When Sr2AgAuPSb in Cm is calculated with r2SCAN+D4 (remark: doubtful), the density of electronic states g(E) within roughly 0.4 eV on either side of the Fermi level is 0.103 states/eV per atom.

We ran MS-B86bl on NaLi2AlF6 in R-3 and found that its E_f is -3.1 eV/atom.

We ran DFT (r2SCAN) on LiRuBr4 in I-4 (remark: doubtful) and found that its directional harmonic mean hole mass ⟨1/m_h*⟩⁻¹ is 3.187 m_0.

When ScNiGe in P-62m is calculated with DFT (r2SCAN), the phonon-limited basal-plane resistivity at room temperature is 38.63 uOhm cm, the ρ_ph(300 K) along c is 17.92 uOhm cm, the electron-phonon mass enhancement parameter λ is 0.286 and the electron mean free path λ (300 K) is 5.951 nm.